First-principles data

Compound  Method  Remark  Shortest distance to an Cu atom at the transition state of the lowest-barrier hop [angstrom]  Adatom z coordinate at the saddle point of the easiest hop, with the clean surface's topmost atom at z = 0 [angstrom]  Bader partial charge at the lowest-barrier hop's transition state [e]  Adatom local spin magnetic moment, magnitude, by Hirshfeld analysis at the saddle of the minimum-barrier hop [Bohr magnetons]
single Ru adatom on the Cu_0.75Si_0.25 top layer of Cu(111)  r2SCAN+rVV10  functionals disagree on its spin; the added element's arrangement is assumed  2.43  1.91  0.16  2.66